First-principles data

[DFT-LDA] Sn3Rh4Nb4Sb (P-43m), under biaxial strain of +1% in the (111) plane, other dimensions fixed: density of states within about 0.4 eV of the Fermi level = 0.909 states/eV per atom